DFT results

Calculations on a free-standing 1.82 nm thick (110) film of TiSi2 (space group Cmcm) (32 atomic layers, both faces Si-terminated and cut 0.40 Å above the next Si layer, 300 K, current along [001], by projection on atomic spheres) with r2SCAN yield a relative contribution of atomic layer 7 from the top (silicon) to the ballistic conductance of 0.6 %, a relative contribution of atomic layer 8 from the top (silicon) to the ballistic conductance of 0.4 %, a relative contribution of atomic layer 9 from the top (silicon) to the ballistic conductance of 0.9 %, a relative contribution of atomic layer 10 from the top (titanium) to the ballistic conductance of 6.4 %, a relative contribution of atomic layer 11 from the top (titanium) to the ballistic conductance of 5.6 % and a relative contribution of atomic layer 12 from the top (silicon) to the ballistic conductance of 0.6 %.
With PBEsol on HSE06 geometries, we obtain for a vacancy of Ge next to interstitial H in diamond-cubic Ge (space group Fd-3m) (at the measured lattice, charge 0, spin 1/2, about Cs symmetry, nucleus: Ge with 4 Ge at 2.44 to 2.49 Å, 5.89 Å from the atom with the most spin, mean of 2 alike) (remark: probably depends on the cell's size; sensitive to the k-mesh; rough, as it's sensitive to the k-mesh; the isotropic part lacks core polarization) an a_iso(⁷³Ge) of -6.95 MHz and a uniaxial part (A∥ − A_iso)/2 of the Ge-73 hyperfine tensor of -1.85 MHz.
With rev-vdW-DF2, we obtain for an ordered monolayer of the thiol C11H22S (R-SH → RS* + ½ H2, R = undec-10-enyl) on bare RuAl(110) surface (remark: this kind of calculation missed its lab check; r2SCAN+rVV10's magnetism here may be an artefact) a packing density with the lowest energy per molecule among 3.19, 3.99 and 5.32 of 3.99 molecules/nm².
Calculations on S on N's site with added H near the interface of Al2O3 on GaN(0001) (4.1 Å deep in GaN, interface 1, Ga-face (0001) GaN/Al2O3) with HISS (remark: one site in one model; a metastable level in HSE06; the same calculation in HSE06 missed its lab check) yield a defect transition level (+1/0) above E_V of GaN of 2.04 eV.
Calculations on a missing In atom near the interface of Al2O3 on In0.5Ga0.5As(001) terminated by cations (6.4 Å into the In0.5Ga0.5As from interface 2, the lower cation-terminated (001) face of In0.5Ga0.5As against Al2O3, at a site bonded to 4 As) with TASK (remark: one site in one model; a metastable level in HSE06; the defect moves or rebonds away from this site; the same calculation in HSE06 missed its lab check) yield a defect transition level (+3/+2) above E_V of In0.5Ga0.5As of 0.41 eV and a defect transition level (+1/0) above E_V of In0.5Ga0.5As of 0.62 eV.
Calculations on Au_i in alpha-Al2O3 (charge 0, spin 1/2, about C1 symmetry, nucleus: Al with 5 O at 1.77 to 1.99 Å, 2.41 Å from the atom with the most spin) with HSE06 (remark: this charge is never the stable one) yield a net spin within the atom's Voronoi cell of 0.036 electrons, a PAW-sphere s spin population of the atom of 0.007 electrons, a p contribution to the site's PAW-sphere spin magnetisation of 0.008 electrons and an integrated d spin density inside the atomic PAW sphere of 0.003 electrons.
With PBEsol on r2SCAN geometries, we obtain for migration of the Be interstitial in Pd2Si (space group No. 189) (remark: not checked against measurements) an activation energy for migration in three dimensions of 1.77 eV and a highest saddle-point energy along the Be diffusion path relative to bulk Be of 1.68 eV.
With r2SCAN, we obtain for an O atom (bonded to 1 Ga and 2 Zn; 3.86 Å from the defect) at an O vacancy holding two H (charge +2; as one H on metal and a hydroxyl; the missing O was bonded to 2 Ga and 1 Zn; nearest metals Ga at 1.8 Å, Ga at 1.9 Å, Zn at 3.2 Å, Ga at 3.4 Å and Ga at 3.5 Å) in a-GaZnO (Ga:Zn = 2:1) (remark: such values missed their lab check; a learned potential made the glass) a ¹⁷O quadrupolar coupling constant C_Q of -4.23 MHz and an asymmetry parameter of the nuclear quadrupole interaction of 0.85.